{"formula": "ZnTiMoO6", "sg": "Cm", "xc": "MACE-MPA-0 (machine-learned potential)", "lowest ω_opt(Γ) (< 0 if imaginary) [1/cm]": 51.86}
{"formula": "Fe2CoCu", "sg": "Cmmm", "xc": "PBE", "mean atomic volume [Å³/atom]": 12}
{"formula": "intermetallic NiZn", "sg": "R-3m, No. 166", "case": "initialized in the CuPt-type phase", "xc": "MACE-MPA-0 (machine-learned potential)", "E − E(CsCl-type) [meV per atom]": 100.0}
{"formula": "Mo5Co3Pt2", "sg": "P4/mmm", "xc": "PBE", "calculated band gap E_g [eV]": 0.0}
{"formula": "LuFeB4", "sg": "Pbam", "xc": "PBE", "E_f [eV/atom]": -0.7}
{"formula": "InGa2Al3N6 (indium gallium aluminum nitride)", "sg": "Cm, No. 8", "xc": "PW91", "remark": "doubtful", "directionally averaged hole effective mass (harmonic mean) [m0]": 0.698}
{"formula": "B2 PdMn", "xc": "r2SCAN", "remark": "not the ground state", "largest single-site spin moment (m_max) [Bohr magnetons]": 4.159, "measured": "PdMn (CuAuI type, P4/mmm): ordered moment = 4.4 μB (for Mn, 298 K, neutron diffraction)"}
{"formula": "CdSb (cadmium antimonide)", "sg": "Pbca, No. 61", "case": "biaxial ε_∥ = +0.5%, (001) plane", "xc": "vdW-DF-C09", "E(ε) − E(0) [meV per atom]": 0.327, "average in-plane stress (tensile positive) [GPa]": 0.353}
{"formula": "MnV2RuO6", "sg": "R3", "xc": "HSE06", "remark": "doubtful", "calculated band gap E_g [eV]": 0.0}
{"formula": "GdHgCd", "sg": "P63/mmc", "xc": "PBE", "mean atomic volume [Å³/atom]": 25}
{"formula": "beta-Si3N4", "case": "input structure in space group P63/m", "xc": "AM05", "calculated band gap E_g [eV]": 4.2, "measured": "Si3N4 (amorphous): band gap = 5.0 eV (298 K)"}
{"formula": "ZnCo2Mn2O8 (zinc cobalt manganese oxide)", "sg": "C2, No. 5", "xc": "r2SCAN", "largest single-site spin moment (m_max) [Bohr magnetons]": 3.580}
{"formula": "TaN", "sg": "P63mc", "xc": "LDA", "calculated density [g/cc]": 12.91, "average distance from each atom to its closest neighbor [angstrom]": 1.956, "a-axis lattice constant [angstrom]": 3.103, "cell length c [angstrom]": 6.014, "shortest Ta nearest-neighbor distance [angstrom]": 1.956, "measured": "TaN (hexagonal, P-62m): density = 14.1 g/cm³ (directly measured, not X-ray density)"}
{"formula": "TiN (titanium nitride)", "sg": "F-43m, No. 216", "xc": "MEAM (force field)", "total energy with respect to the NaCl-type structure [meV per atom]": 1752}
{"formula": "TiMoS4 (titanium molybdenum sulfide)", "sg": "P-6m2, No. 187", "xc": "BLYP", "remark": "doubtful", "density of states within about 0.2 eV of the Fermi energy [states/eV per atom]": 0.186}
{"formula": "VSnS4", "sg": "P3m1", "xc": "LDA", "remark": "doubtful: it includes the strain energy of another functional's geometry", "E_f [eV/atom]": -0.7}
{"formula": "B1 LiCl", "xc": "WC", "electron effective mass m* [m0]": 0.46}
{"formula": "ordered Zr0.5Ti0.5O2", "sg": "P-421m, No. 113", "xc": "PBE", "remark": "doubtful", "lowest ω_opt(Γ) (< 0 if imaginary) [1/cm]": -69.03}
{"formula": "HfMoN2 (hafnium molybdenum nitride)", "sg": "C2/m, No. 12", "xc": "PBEsol", "E_f [eV/atom]": -1.3}
{"formula": "InAl2P3", "sg": "P3m1", "case": "on the lattice of InAl2As3", "xc": "PET-OMAD-S (machine-learned potential)", "elastic modulus C44 [GPa]": 31.20, "Poisson's ratio (Hill)": 0.197, "polycrystalline P-wave velocity [km/s]": 5.655, "speed of sound (shear waves, polycrystal) [km/s]": 3.474, "Debye temperature derived from elastic moduli [K]": 392.6}
{"formula": "intermetallic W2CuNiAl8", "sg": "P4/mmm, No. 123", "xc": "LDA (VWN)", "density of states within about 0.4 eV of the Fermi energy [states/eV per atom]": 0.188}
{"formula": "ordered Sn2.5Ge0.5C2", "sg": "P3m1, No. 156", "xc": "RPBE", "remark": "doubtful", "density of states within about 0.2 eV of the Fermi energy [states/eV per atom]": 0.247}
{"formula": "GaAl6N7 (gallium aluminum nitride)", "sg": "R3m, No. 160", "case": "at 20 GPa", "xc": "PBEsol", "(V − V_0)/V_0 [%]": -8.104}
{"formula": "LiZnVS4 (lithium zinc vanadium sulfide)", "sg": "I-4, No. 82", "case": "at 0.5 GPa", "xc": "PW91", "calculated E_g (direct) [eV]": 1.129}